First-principles data

Task: estimate the transition-state theory on ωB97M-V//r2SCAN+rVV10 result for the reaction Ru(chd)(CO)3 → Ru(chd)(CO)2* + CO (Ru(chd)(CO)3 = tricarbonyl(1,3-cyclohexadiene)ruthenium) at a full inhibitor layer of acetic acid (bound by AcOH + OH* → C2H3O2* + H2O; 0.7 per nm²) on methylated amorphous SiO2 (a model of SiOCH), with 2.8 Si-CH3 and 1.4 OH per nm² (1.45 nm² cell, gas at 10 Pa) (remark: not checked against measurements; an unconfirmed saddle; one patch of a glass that a learned potential made; the slab may have a lower form; with estimated vibrations).
Answer: log10 of the site-normalized net reaction rate in s⁻¹ at 150 °C, with competing channels neglected -10.2, log10 of the site-normalized net reaction rate in s⁻¹ at 250 °C, with competing channels neglected -8.4 and log10 of the site-normalized net reaction rate in s⁻¹ at 350 °C, with competing channels neglected -7.1

Task: estimate the transition-state theory on rev-vdW-DF2//r2SCAN+rVV10 result for the reaction [C5H7O2]* + Hf(MeCp)2Me2 → Me* + [C5H7O2]Hf(MeCp)2Me (Hf(MeCp)2Me2 = dimethylbis(methylcyclopentadienyl)hafnium) at a full inhibitor layer of acetylacetone (enol) (bound by Hacac + NH2* → C5H7O2* + NH3; 3.4 per nm²), less one molecule per cell, on amorphous Si₃N₄ surface with 4.3 NH₂ nm⁻² and 4.3 NH nm⁻² (lateral cell area 1.16 nm², under 10 Pa of gas) (remark: not checked against measurements; from a constrained structure, not a true saddle; its edge-sharing tetrahedra may be unusually reactive; one patch of a glass that a learned potential made; the final products' energy is unknown; the slab has a lower form; with estimated vibrations).
Answer: log10 of the site-normalized net reaction rate in s⁻¹ at 150 °C, with competing channels neglected -43.3, log10 of the site-normalized net reaction rate in s⁻¹ at 250 °C, with competing channels neglected -35.7 and log10 of the site-normalized net reaction rate in s⁻¹ at 350 °C, with competing channels neglected -30.5

Q: What does transition-state theory on r2SCAN+rVV10 give for the reaction MoCl5 → MoCl4* + Cl* at a full inhibitor layer of butylamine (bound by BuNH2 → C4H10N* + ½ H2; 6.1 per nm²) on clean W(110) (lateral cell area 1.48 nm², under 10 Pa of gas) (remark: not checked against measurements; each molecule is taken to wait as the bound ion; from a constrained structure, not a true saddle; the adsorbed precursor is ionized, so this holds only at about one per cell; the final products' energy is unknown; the top may be a constrained point on the way into the layer; with estimated vibrations)?
A: The log10 of the site-normalized net reaction rate in s⁻¹ at 250 °C, with competing channels neglected is -13.5, the log10 of the site-normalized net reaction rate in s⁻¹ at 400 °C, with competing channels neglected is -9.6 and the log10 of the site-normalized net reaction rate in s⁻¹ at 550 °C, with competing channels neglected is -8.0.

Task: estimate the transition-state theory on optB88-vdW//r2SCAN+rVV10 result for the reaction [C2H3O2]* + Ru(EtCp)2 → EtCp* + [C2H3O2]Ru(EtCp)* (Ru(EtCp)2 = bis(ethylcyclopentadienyl)ruthenium) at a full inhibitor layer of acetic acid (bound by AcOH + OH* → C2H3O2* + H2O; 6.7 per nm²), less one molecule per cell, on amorphous HfO₂ with 6.7 OH per 100 Å² of surface (lateral cell area 1.19 nm², under 10 Pa of gas) (remark: not checked against measurements; from a constrained structure, not a true saddle; one patch of a glass that a learned potential made; the final products' energy is unknown; with estimated vibrations).
Answer: log10 of the site-normalized net reaction rate in s⁻¹ at 150 °C, with competing channels neglected -44.6, log10 of the site-normalized net reaction rate in s⁻¹ at 250 °C, with competing channels neglected -36.4 and log10 of the site-normalized net reaction rate in s⁻¹ at 350 °C, with competing channels neglected -30.9

Task: estimate the transition-state theory on HSE06-D3(BJ)//r2SCAN+rVV10 result for the reaction C11H19O2* + H* → Hthd at a full inhibitor layer of 2,2,6,6-tetramethyl-3,5-heptanedione (enol) (bound by Hthd + OH* → C11H19O2* + H2O; 1.8 per nm²) on amorphous Al2O3 with 7.2 OH per nm² (1.11 nm² cell) (remark: r2SCAN+rVV10 missed its lab check on layers' densities and losses; crowded by its periodic images; one patch of a glass that a learned potential made; the slab has a lower form).
Answer: log10 of the site-normalized net reaction rate in s⁻¹ at 150 °C, with competing channels neglected -12.8, log10 of the site-normalized net reaction rate in s⁻¹ at 250 °C, with competing channels neglected -6.8, log10 of the site-normalized net reaction rate in s⁻¹ at 350 °C, with competing channels neglected -2.7 and log10 of the site-normalized net reaction rate in s⁻¹ at 450 °C, with competing channels neglected 0.2

Task: estimate the transition-state theory on r2SCAN+rVV10 result for the reaction Hf(NEtMe)4 → C12H31HfN4* + H* (by C-H scission; Hf(NEtMe)4 = tetrakis(ethylmethylamido)hafnium) at a full inhibitor layer of butanethiol (bound by BuSH → C4H9S* + ½ H2; 5.7 per nm²), less one molecule per cell, on clean Ru(0001) (lateral cell area 1.57 nm², under 10 Pa of gas) (remark: not checked against measurements; assumes that the H is carried off; with estimated vibrations).
Answer: log10 of the site-normalized net reaction rate in s⁻¹ at 150 °C, with competing channels neglected -18.4, log10 of the site-normalized net reaction rate in s⁻¹ at 250 °C, with competing channels neglected -16.3 and log10 of the site-normalized net reaction rate in s⁻¹ at 350 °C, with competing channels neglected -14.7